Simulation summary

Within r²SCAN+rVV10, the reaction HfCl4 → HfCl3* + Cl* at a full inhibitor layer of methanethiol (bound by MeSH → CH3S* + ½ H2; 6.3 per nm²), less one molecule per cell, on clean Ru(0001) surface (1.57 nm² cell) (remark: an unconfirmed saddle; the inhibitors move aside, over an unknown barrier) is found to have a Bader charge of the reacting Ru atom at the transition state of -0.15 e, a Bader charge of the reacting Hf atom at the transition state of 2.17 e and a Bader charge of the reacting Cl atom at the transition state of -0.52 e.